First-principles data

intermediate in the aqueous cleavage of the Si-C bond of Si(OSiH3)(OH)2-CH3 (a cluster model of a low-k organosilicate) by HF with H3O⁺, 3 further explicit waters, etchant at 1 mol/L, its parts already together, associative path; at this point: adduct | B3LYP-D4/C-PCM | Si-C distance (bond to the leaving group): 1.858 Å | Si-F distance (new bond): 1.707 Å | angle between the new bond and the bond to the leaving group: 97 degrees
gas-phase protonolysis TS for SiCl(CH3)3 + CH3SH → SiCl(CH3)2(SCH3) + CH4, singlet path | ωB97X-D3(BJ) | Si-C distance (breaking bond): 2.16 Å | Si-C Mayer bond order (breaking bond): 0.61 | H-S distance (breaking bond): 1.77 Å | H-S Mayer bond order (breaking bond): 0.35 | Si-S distance (forming bond): 2.48 Å | Si-S Mayer bond order (forming bond): 0.62